formula, functional, remark, transition-state Cu–Cl bond length for the bond being broken [angstrom], aluminum-chlorine distance in the activated complex (bond being formed) [angstrom], modulus of the imaginary harmonic frequency of the transition structure on a rigid slab [cm^-1], net adsorbate charge at the transition state from Bader analysis [e], ΔZPE‡ (forward) [eV]
the reaction Al(N(CH3)2)2* + CuCl* → Al(N(CH3)2)2Cl* + Cu* on Al-terminated θ-CuAl2(001), rev-vdW-DF2, "the barrier may be too low, as DFT didn't follow the whole path", 2.58, 2.77, 77, -1.88, -0.02